Computed values

According to r2SCAN+rVV10, (C₆H₁₀N₂)(ClO₄)₂ (P-1, No. 2) has an electric field gradient Vzz at N of 2.25 ×10²¹ V/m², an EFG asymmetry (N) of 0.15, a magnitude of e²qQ/h at the N site of 1.11 MHz, a highest N NQR frequency of 0.877 MHz, an electric field gradient Vzz at Cl of 0.35 ×10²¹ V/m² and an EFG asymmetry (Cl) of 0.46.

At the r2SCAN+U level, W₂AmFrO₈ (P-1, No. 2) shows an electric field gradient Vzz at Fr of 9.76 ×10²¹ V/m² and an EFG asymmetry (Fr) of 0.39.

According to DFT-r2SCAN, CuTiGeSi (P4/nmm, No. 129) has an electric field gradient Vzz at Ti of -0.71 ×10²¹ V/m², an EFG asymmetry (Ti) of 0.00, a magnitude of e²qQ/h at the Ti site of 4.26 MHz, a highest Ti NQR frequency of 0.913 MHz, an electric field gradient Vzz at Cu of 1.29 ×10²¹ V/m² and an EFG asymmetry (Cu) of 0.00.

According to DFT-r2SCAN, AgSrSF (P4/nmm, No. 129) has an electric field gradient Vzz at S of 3.70 ×10²¹ V/m², an EFG asymmetry (S) of 0.00, a magnitude of e²qQ/h at the S site of 6.21 MHz, a highest S NQR frequency of 3.11 MHz, an electric field gradient Vzz at F of 0.66 ×10²¹ V/m² and an EFG asymmetry (F) of 0.00.

According to r2SCAN+rVV10, ThLi₂I₆ (P-31c, No. 163) has an electric field gradient Vzz at Th of 2.24 ×10²¹ V/m², an EFG asymmetry (Th) of 0.00, a magnitude of e²qQ/h at the Th site of 168 MHz, a highest Th NQR frequency of 50.5 MHz, an electric field gradient Vzz at I of 5.79 ×10²¹ V/m² and an EFG asymmetry (I) of 0.22.

At the DFT-r2SCAN level, LuPt2Cu3 (R3m) shows an electric field gradient Vzz at Lu of 5.01 ×10²¹ V/m², an EFG asymmetry (Lu) of 0.00, a magnitude of e²qQ/h at the Lu site of 423 MHz, a highest Lu NQR frequency of 90.7 MHz, an electric field gradient Vzz at Cu of -4.38 ×10²¹ V/m² and an EFG asymmetry (Cu) of 0.93.

According to DFT-r2SCAN, Sr3Pt8In (R3m) has an electric field gradient Vzz at In of -0.56 ×10²¹ V/m², an EFG asymmetry (In) of 0.00, a magnitude of e²qQ/h at the In site of 10.4 MHz and a highest In NQR frequency of 1.73 MHz.

According to DFT-r2SCAN, Sn₄CuRh₃Sr₂ (P-4m2, No. 115) has an electric field gradient Vzz at Sr of 1.96 ×10²¹ V/m², an EFG asymmetry (Sr) of 0.51, a magnitude of e²qQ/h at the Sr site of 14.4 MHz, a highest Sr NQR frequency of 2.36 MHz, an electric field gradient Vzz at Cu of 2.37 ×10²¹ V/m² and an EFG asymmetry (Cu) of 0.00.

At the DFT-r2SCAN level, Rh₂FeCr (Pmmm, No. 47) shows an electric field gradient Vzz at Cr of 1.16 ×10²¹ V/m², an EFG asymmetry (Cr) of 0.89, a magnitude of e²qQ/h at the Cr site of 4.21 MHz, a highest Cr NQR frequency of 2.37 MHz, an electric field gradient Vzz at Fe of -1.80 ×10²¹ V/m² and an EFG asymmetry (Fe) of 0.07.

At the r2SCAN+U level, Sn₂CrBa₃O₉ (C2/m, No. 12) shows an electric field gradient Vzz at Cr of -7.81 ×10²¹ V/m², an EFG asymmetry (Cr) of 0.08, a magnitude of e²qQ/h at the Cr site of 28.3 MHz, a highest Cr NQR frequency of 14.2 MHz, an electric field gradient Vzz at Sn of -2.28 ×10²¹ V/m² and an EFG asymmetry (Sn) of 0.13.

According to DFT-r2SCAN, RhPd6Pt (P4/mmm) has an electric field gradient Vzz at Rh of -0.69 ×10²¹ V/m² and an EFG asymmetry (Rh) of 0.00.

According to r2SCAN+rVV10, PdAsSe₃ (P2₁/m, No. 11) has an electric field gradient Vzz at As of -6.24 ×10²¹ V/m², an EFG asymmetry (As) of 0.12, a magnitude of e²qQ/h at the As site of 46.9 MHz and a highest As NQR frequency of 23.5 MHz.

According to r2SCAN+rVV10, K2ThSnTe4 (P2/m) has an electric field gradient Vzz at Th of -13.3 ×10²¹ V/m², an EFG asymmetry (Th) of 0.58, a magnitude of e²qQ/h at the Th site of 1001 MHz, a highest Th NQR frequency of 284 MHz, an electric field gradient Vzz at Sn of 3.43 ×10²¹ V/m² and an EFG asymmetry (Sn) of 0.01.

At the DFT-r2SCAN level, Ag₃Ni₂La₂ (C2/m, No. 12) shows an electric field gradient Vzz at La of 4.49 ×10²¹ V/m², an EFG asymmetry (La) of 0.31, a magnitude of e²qQ/h at the La site of 22.3 MHz, a highest La NQR frequency of 4.74 MHz, an electric field gradient Vzz at Ni of 6.10 ×10²¹ V/m² and an EFG asymmetry (Ni) of 0.40.

According to DFT-r2SCAN, Cu₄HfSc (P4/mmm, No. 123) has an electric field gradient Vzz at Sc of 0.63 ×10²¹ V/m², an EFG asymmetry (Sc) of 0.00, a magnitude of e²qQ/h at the Sc site of 3.35 MHz, a highest Sc NQR frequency of 0.718 MHz, an electric field gradient Vzz at Hf of 5.75 ×10²¹ V/m² and an EFG asymmetry (Hf) of 0.00.

According to r2SCAN+U, UGaSr₂O₆ (P2₁/c, No. 14) has an electric field gradient Vzz at Sr of -4.15 ×10²¹ V/m², an EFG asymmetry (Sr) of 0.55, a magnitude of e²qQ/h at the Sr site of 30.6 MHz, a highest Sr NQR frequency of 4.97 MHz, an electric field gradient Vzz at Ga of 0.26 ×10²¹ V/m² and an EFG asymmetry (Ga) of 0.68.